DFT results

DFT-PBEsol gives tetragonal HfZrSnO₆ [I4mm] an E_form of -2.9 eV per atom.